Calculated properties

Formula & Symmetry & Case & Theory & Maximum minus minimum axial CTE (300–1200 K, uMLIP MD) [ppm/°C] \\
\hline
RbSb2O5F & #109 & temperature: 1200 & PET-MAD & 8.8 \\
BeU4Si3 & #25 & temperature: 1200 & PET-OMat & 33.7 \\